Formula	Symmetry	Method	Result
U2CoC2H	Immm, orthorhombic	r²SCAN	resistivity times mean free path along worst axis 55.8 ×10⁻¹⁶ Ω m²; spin polarisation of current -51 %
Li4PuSe8Y3	R-3m, rhombohedral	r²SCAN	hole mass (in the ab plane) 5.1 m_e
K2Li2Te4Th	C2/m, monoclinic	r²SCAN+rVV10	mean Bader basin volume (K) 23.4 Å³; mean Bader basin volume (Li) 3.9 Å³; mean Bader basin volume (Th) 23.9 Å³; mean Bader basin volume (Te) 53.8 Å³
Mn2TaTi	Fm-3m, cubic	r²SCAN	site moments (Ti) -0.36 μB; site moments (Ta) -0.22 μB; site moments (Mn) 0.72 μB
AgBiNpS4	Imma, orthorhombic	r²SCAN+rVV10	electrons per atom (filled shells, Np 5f) 3.9; band centre from the valence band top (filled shells, Np 5f) -1.11 eV; electrons per atom (filled shells, S 3p) 4.6; band centre from the valence band top (filled shells, S 3p) -2.76 eV
FeGa4Sr	Pmma, orthorhombic	r²SCAN	field gradient Vzz (Sr) 2.03 ×10²¹ V/m²; field gradient's asymmetry (Sr) 1; quadrupole coupling size (Sr) 15.0 MHz; highest NQR line (Sr) 2.28 MHz; field gradient Vzz (Fe) -4.36 ×10²¹ V/m²; field gradient's asymmetry (Fe) 0.53
At2Sr2Te	P-3m1, trigonal	HSE	theoretical band gap 3.27 eV
AlGe2In3La3	P-62m, hexagonal	r²SCAN	permittivity at 633 nm (ε1) 3.4; permittivity at 633 nm (ε2) 21